Calculated properties

Compound; Space group; System; Functional; ab-plane electron-phonon resistivity at 300 K [μΩ-cm]; ρph(300 K) along c [μΩ-cm]; e-ph coupling constant; Electron MFP at 300 K [nm]
CoAuIn3; P3m1; at 9 GPa; DFT (PBEsol); 7.164; 14.38; 0.131; 22.11
Ta2SiP3; #115; on the lattice of Hf2SiP3; DFT (PBEsol); 38.31; 124.9; 0.515; 4.840
Nb2ScB6; #191; -; DFT (r2SCAN); 7.522; 8.860; 0.329; 14.56
Sc3RuAg2; P4/mmm; -; DFT (r2SCAN); 17.34; 11.63; 0.296; 8.181